| crystal | space group | system | method | result |
|---|---|---|---|---|
| beta-NaFeO2-type MgSiN$_{2}$ | - | +2.4% uniaxial deformation along [010], cell otherwise fixed | PET-OMat-S (machine-learned potential) | strain energy per atom 5.496 meV atom⁻¹; uniaxial normal stress (compression negative) 6.644 GPa |
| Fe$_{2}$Ni | P$\bar{3}$m1, No. 164 | (0001)-plane biaxial strain: -1.2% | CHGNet 0.3.0 (machine-learned potential) | strain energy per atom 2.218 meV atom⁻¹; mean in-plane stress σ$_{∥}$ (positive = tensile) -2.568 GPa |
| h-MgO | P63/mmc | -2.4% biaxial strain in the (11-20) plane, other dimensions held | PET-OMat-S (machine-learned potential) | strain energy per atom 12.34 meV atom⁻¹; mean in-plane stress σ$_{∥}$ (positive = tensile) -7.612 GPa |
| 21R-SiC | - | (0001)-plane biaxial strain: -1.6% | PET-OMat-S (machine-learned potential) | strain energy per atom 10.09 meV atom⁻¹; mean in-plane stress σ$_{∥}$ (positive = tensile) -9.924 GPa |